Calculated properties

Compound; Space group; System; Functional; E_vac − EF [eV]
AlMnAg2Se4; No. 82; (1 1 0) slab, top layer Se, then AgAl; r²SCAN+rVV10; 5.87